DFT results

According to rev-vdW-DF2, an ordered monolayer of the alcohol C4H10O (R-OH → RO* + H*, R = butyl, H* on a surface anion) on adsorbate-free α-Al2O3(1-102) (2.74 molecules per nm², 2 per cell) (remark: this kind of calculation missed its lab check; such changes were mostly too negative; protons moved, so the layer isn't quite the equation's product) has a ΔWF upon coating (vacuum-level offset, band bending not included) of -1.32 eV.